Relaxed structures from a DFT study of a free-standing 0.44 nm diameter [110] nanowire of Mo3Al (Pm-3n); 7 atoms per repeat

They can include metastable forms, forms that only their symmetry keeps from distorting, and reference structures, such as a clean host or a free molecule. Many lattices were held, and may come from another functional.

A wire (2 Al and 5 Mo atoms), relaxed in PBEsol:
7
Lattice="7.0005 0 0 0 15.5 0 0 -7.75 13.4234" pbc="T F F"
Mo 5.234 4.122 5.605
Mo 4.57 2.141 6.712
Al 0.128 2.375 6.712
Mo 2.444 3.585 6.712
Mo 0.788 4.905 6.712
Al 3.478 5.875 6.712
Mo 5.234 4.122 7.818

A wire (2 Al and 5 Mo atoms), relaxed in r2SCAN:
7
Lattice="7.0005 0 0 0 15.5 0 0 -7.75 13.4234" pbc="T F F"
Mo 5.217 4.104 5.594
Mo 4.59 2.111 6.712
Al 0.122 2.381 6.711
Mo 2.42 3.599 6.714
Mo 0.797 4.943 6.71
Al 3.513 5.884 6.711
Mo 5.217 4.102 7.83

A wire (2 Al and 5 Mo atoms, net moment 0.1 μB), relaxed in r2SCAN:
7
Lattice="7.0005 0 0 0 15.5 0 0 -7.75 13.4234" pbc="T F F"
Mo 5.171 4.13 5.572
Al 0.106 2.394 6.417
Mo 0.831 4.916 6.497
Mo 4.535 2.152 6.761
Al 3.479 5.825 6.762
Mo 2.386 3.537 7.183
Mo 5.37 4.171 7.79
